Formula & Symmetry & System & Method & Remark & Result \\
\hline
zinc-blende GeSi & F-43m & N on Ge's site, ordered model, charge -1, N relaxed off the site & DFT (r2SCAN) & its structure depends on the supercell's size & on-site spring constant k$_{min}$ of nitrogen in the most compliant direction 4.6 eV/Å²; N self-force constant in the principal direction of intermediate stiffness 18.4 eV/Å²; largest eigenvalue of the on-site force-constant matrix of N 18.9 eV/Å² \\
gas-phase dissociative electron attachment e⁻ + Ag(dmae) → Ag + dmae⁻ & - & dmae: 2-dimethylaminoethoxo & r²SCAN-D4//ωB97X-D3(BJ) & not checked against measurements & 0 K thermochemical threshold energy 0.40 eV \\
InAs (F-43m) with Si on 6.25% of the As sites (1.1×10²¹ cm⁻³) & - & periodic array of neutral dopants, at the undoped r2SCAN+rVV10 lattice, no spin-orbit coupling & TASK on r²SCAN geometries & the same calculation in HSE06 missed its lab check & calculated doped-minus-undoped band gap difference using the host-like band edges 0.036 eV \\
α-cristobalite SiO2(101) with 2.4 OSiMe3 and 2.4 OH per nm² & - & O atom (in a molecule with no bond to the surface; bonded to C; accepting an H bond from O) of intact adsorbed acetic acid, coverage 0.61 per nm² & HSE06 ΔSCF on r²SCAN+rVV10 geometries & not checked against measurements; one of several forms of this termination; at best metastable, as a reacted form is lower & O 1s binding energy shift relative to O bonded to C in gas-phase AcOH -1.09 eV \\
fcc Cu(111) / one sheet of 2H-TaS2 / fcc Cu(111) junction & - & listed from the bottom up, matched at 12:7:12 surface cells, strained by up to 0.4%, each crystal's close-packed rows turned from the last one's by 11° then 11°, the two leads aligned, taking the sheet's zigzag rows & rev-vdW-DF2 & the same calculation in r2SCAN missed its lab check; an idealized interface & work of adhesion (between the 2H-TaS2 and the upper Cu) 1.23 J/m² \\
diamond cubic Si & Fd-3m & Sb on Si's site next to a vacancy of Si, charge -2, spin 1/2, about D3d symmetry, nucleus: Sb with 6 Si at 2.82 to 2.83 Å, part of the defect, 2.82 Å from the atom with the most spin & r²SCAN on HSE06 geometries & probably depends on the cell's size; sensitive to the k-mesh; the isotropic part lacks core polarization; in a test radical the isotropic part was over 25% off the all-electron value & isotropic part of the ¹²¹Sb hyperfine tensor 4831 MHz; axial component (A∥ − A$_{iso}$)/2 of the antimony-121 hyperfine tensor -8.01 MHz \\
the gas-phase dissociative ionization e⁻ + MoF4Cl2 → MoF4Cl + Cl⁺ + 2 e⁻ & - & - & PBE0-D3(BJ)//ωB97X-D3(BJ) & not checked against measurements & 0 K thermochemical threshold energy 14.77 eV \\
organosilicate glass (SiCOH) with CH2 as a quarter of its bridges (modelled as Si32C16O48H32) & - & one CO molecule, at one cell's bottleneck, in a ring of 12 Si, 3 C and 9 O atoms, centred 1.73 Å from the nearest atom of the undisturbed glass, closest contact C to H 2.29 Å & r²SCAN+rVV10 & the glass is a bond-switching model & site-to-site jump distance across the barrier 7.1 Å; net displacement of the most displaced host atom in the barrier-crossing event 0.5 Å; hopping barrier for that one jump from its shallower minimum, using coarser settings 0.34 eV; E$_{TS}$ − E(deeper site) for that single hop at coarser settings 0.41 eV \\